{"compound": "AsP3", "system": "tellurium substitutional on arsenic in a sheet, on 1 of 12 sublattice sites", "method": "r²SCAN+rVV10", "remark": "doubtful", "VBM depth below vacuum [eV]": 5.21}
{"compound": "Si2GeN4", "space_group": "P21/m", "system": "(010) surface, 4.4 Å film", "method": "DFT (PBEsol)", "VBM depth below vacuum [eV]": 5.95}
{"compound": "CoC4N2H4Cl2", "system": "isolated sheet", "method": "DFT (PBEsol)", "remark": "doubtful", "VBM depth below vacuum [eV]": 4.16}
{"compound": "Te3Y2", "space_group": "Fddd", "system": "(0 1 0) slab, 12.1 Å slab", "method": "DFT (r2SCAN)", "VBM depth below vacuum [eV]": 5.25}
{"compound": "Mo4S5Se2Te", "system": "isolated sheet", "method": "hybrid DFT (HSE06)", "remark": "doubtful", "VBM depth below vacuum [eV]": 5.69}
{"compound": "AgSe2Y", "space_group": "P212121", "system": "(0 0 1) slab, 6.8 Å slab", "method": "DFT (r2SCAN)", "VBM depth below vacuum [eV]": 6.44}
{"compound": "Mo3S5Te", "space_group": "Cm", "system": "isolated sheet, 2-layer slab", "method": "HISS", "remark": "doubtful", "VBM depth below vacuum [eV]": 4.98}
{"compound": "Au2Ca2PSb", "space_group": "P3m1", "system": "(11-20) slab, 4.4 Å slab", "method": "HSE12s", "remark": "doubtful: this k-mesh is coarse for a metal", "VBM depth below vacuum [eV]": 3.86}
{"compound": "FrInO2", "space_group": "I-42d", "system": "(1 1 0) slab, 15.7 Å slab", "method": "MS-PBEl", "VBM depth below vacuum [eV]": 4.31}
{"compound": "LaOPZn", "space_group": "P4/nmm", "system": "(1 0 0) slab, 12.0 Å slab", "method": "r²SCAN+rVV10", "VBM depth below vacuum [eV]": 4.00}
{"compound": "Ge3NiPt2Ti3", "space_group": "P3m1", "system": "(11-20) slab, 4.1 Å slab", "method": "N12-SX", "VBM depth below vacuum [eV]": 4.20}
{"compound": "FeP4", "system": "(110) film, about 9 Å thick", "method": "mBEEF", "VBM depth below vacuum [eV]": 5.79}
{"compound": "FeO5Ti2", "space_group": "Cmcm", "system": "(0 0 1) slab, 5.0 Å slab", "method": "hybrid DFT (HSE06)", "VBM depth below vacuum [eV]": 5.12}
{"compound": "Pb2S2SeSn", "space_group": "P-3m1", "system": "(10-10) slab, 10.9 Å slab", "method": "DFT (PBEsol)", "VBM depth below vacuum [eV]": 4.70}
{"compound": "AgGaMg2Se4", "space_group": "I-42m", "system": "(1 0 0) slab, 14.9 Å slab", "method": "HISS", "VBM depth below vacuum [eV]": 6.83}
{"compound": "BaO2Zn", "space_group": "Pna21", "system": "(1 0 0) slab, 12.6 Å slab", "method": "optB88-vdW", "VBM depth below vacuum [eV]": 2.99}
{"compound": "Cl4Cs2I2Te", "space_group": "I4/mmm", "system": "(1 0 1) slab, 12.5 Å slab", "method": "DFT (LDA)", "VBM depth below vacuum [eV]": 6.08}
{"compound": "KMnF3", "system": "(100) film, about 9 Å thick", "method": "DFT (PBEsol)", "remark": "not the ground state", "VBM depth below vacuum [eV]": 3.79}
{"compound": "orthorhombic YFeO3", "space_group": "Pnma", "system": "(001) surface, 7.7 Å film", "method": "DFT (r2SCAN)", "remark": "doubtful", "VBM depth below vacuum [eV]": 4.51}
{"compound": "AsClTe", "space_group": "P3m1", "system": "isolated sheet, number of layers: 1", "method": "HSE06+D3(BJ)", "remark": "doubtful", "VBM depth below vacuum [eV]": 5.74}
{"compound": "Ga3NP2", "space_group": "Imm2", "system": "(0 1 0) slab, 21.9 Å slab", "method": "PBEsol+D3(BJ)", "VBM depth below vacuum [eV]": 5.21}
{"compound": "NiC4N2H8O4", "space_group": "C2/m", "system": "isolated sheet, number of layers: 1", "method": "HSEsol", "VBM depth below vacuum [eV]": 6.56}
{"compound": "BaF6Mo", "system": "(11-20)-cut slab, ca. 11 Å thick, in the ordered crystal's own setting", "method": "HISS", "VBM depth below vacuum [eV]": 7.73}
{"compound": "K2S3", "space_group": "Cmc21", "system": "(1 0 0) slab, 14.3 Å slab", "method": "TASK", "VBM depth below vacuum [eV]": 4.71}
{"compound": "scheelite-type LuO4V", "system": "(1 0 1) slab, 13.5 Å slab", "method": "DFT (PBEsol)", "VBM depth below vacuum [eV]": 6.13}
{"compound": "Ga2In4Se3Te3", "space_group": "Cm", "system": "isolated sheet, 2-layer slab", "method": "rVV10", "remark": "doubtful", "VBM depth below vacuum [eV]": 5.10}
{"compound": "scheelite LuO4P", "system": "(0 0 1) slab, 13.7 Å slab", "method": "DFT (PBEsol)", "VBM depth below vacuum [eV]": 7.30}
{"compound": "SrPtO3", "space_group": "R-3", "system": "(11-20) surface, 11.1 Å film", "method": "DFT (PBEsol)", "VBM depth below vacuum [eV]": 4.59}
{"compound": "Li2Se2Sr", "space_group": "P-3m1", "system": "(11-20) slab, 10.7 Å slab", "method": "TPSS", "VBM depth below vacuum [eV]": 4.82}
{"compound": "Cd2Cl6Mg", "space_group": "C2/m", "system": "isolated sheet, number of layers: 1", "method": "rVV10", "VBM depth below vacuum [eV]": 8.08}
{"compound": "H3LiMg", "space_group": "R-3", "system": "(11-20) slab, 9.9 Å slab", "method": "LAK", "VBM depth below vacuum [eV]": 5.71}
{"compound": "full-Heusler AuBa2Sb", "system": "(1 1 0) slab, 14.3 Å slab", "method": "DFT (PBEsol)", "VBM depth below vacuum [eV]": 3.12}